r2SCAN+rVV10 gives 2,2,6,6-tetramethyl-3,5-heptanedione (enol) adsorbed on amorphous SiO2 with 4.1 OH per nm² (intact molecule, surface coverage 0.34 nm^-2) (remark: this method missed its lab check; one small patch, and a learned potential made the glass; the surface is metastable, as it has a lower form) an E_slab+ads − E_slab − E_ads,free of -1.27 eV.